trigonal ordered In0.5Ga0.5Sb [P3m1]; DFT-PBEsol; single-crystal elastic constant C44 19.85 GPa; ν_VRH 0.278; empirical-model Hv 3.615 GPa; longitudinal wave speed c_L in a polycrystal 3.717 km s⁻¹; transverse acoustic velocity v_T in polycrystalline form 2.061 km s⁻¹; elastic-constant Debye temperature T_D 216.4 K
tetragonal Ag5 Cu3 [P4/mmm]; EAM (force field); single-crystal elastic constant C44 56.31 GPa; ν_VRH 0.382; longitudinal wave speed c_L in a polycrystal 3.929 km s⁻¹; transverse acoustic velocity v_T in polycrystalline form 1.719 km s⁻¹; elastic-constant Debye temperature T_D 233.9 K